Calculated properties

crystal, symmetry, case, functional, result
InCu₂Au, P4/mmm, on the lattice of AuAg2In, vdW-DF, mean density of states in a window of roughly ±0.2 eV centred on EF 0.317 states/eV per atom; mean carrier speed at the Fermi energy 10.88 10⁵ m/s
TiLiNO, Pmmn, -, MACE-MPA-0+D3(BJ) (machine-learned potential), Hill-averaged shear modulus GH 106.1 GPa; Young's modulus E in the Hill approximation 256.7 GPa; polycrystalline Poisson's ratio ν (Hill average) 0.210; polycrystalline longitudinal elastic wave velocity vl 8.648 km/s; transverse acoustic velocity vT in polycrystalline form 5.237 km/s; Debye temperature from elastic constants 825.3 K
LaRuCo2, C2/m, -, HSE, calculated E_gap 0.00 eV
ZnBe₃Se₄, P-43m, +0.5% biaxial strain in the (110) plane, r²SCAN, crystal density 4.531 g/cm3; average nearest-neighbor distance ⟨dNN⟩ 2.279 Å; minimum first-shell coordination distance d_min of Be 2.261 Å; maximum first-shell bond length around beryllium 2.269 Å; lattice strain perpendicular to the (110) planes -0.270 %
IrFe₄, I4/m, +2% uniaxial strain along [110], r²SCAN, magnetic moment 2.41 Bohr magnetons per atom
Fr4SeS5, Cm, -, r²SCAN, ΔEf -0.95 eV/atom
SnLa₄Se₃, I4/mmm, +1.6% uniaxial strain along [100], GGA-PBEsol, mean atomic volume 29.4 A^3/atom
ordered CdSe₀.₆Te₀.₄, R3m, "+1.5% uniaxial strain along [0001], other dimensions held", HSE, lowest zone-center optical phonon frequency (negative if imaginary) 23.20 cm⁻¹